{"formula": "Sc2NiIn", "sg": "Fm-3m", "case": "(110) surface, no spin", "xc": "PBEsol", "work function Φ [eV]": 3.81}
{"formula": "orthorhombic V2SiO4", "sg": "Pnma, #62", "xc": "r²SCAN+U", "G [GPa]": 69, "tensile modulus [GPa]": 178}